Ta6Ru7 (10-11) [R-3m] (d_slab = 8.7 Å) was studied in r2SCAN meta-GGA, where its ⟨dNN⟩ equals 2.562 angstrom, its extent of the slab's atomic coordinates along the surface normal equals 8.228 angstrom and its closest atom–atom distance equals 2.455 angstrom.
Within DFT (PBEsol), a thin film exposing the (100) face of TiPd (roughly 11 Å in thickness, outermost Pd sites occupied by Ni) is found to have a ⟨dNN⟩ of 2.558 angstrom, an out-of-plane distance between the outermost atoms of 8.870 angstrom and a substituent–host NN distance in the slab of 2.406 angstrom.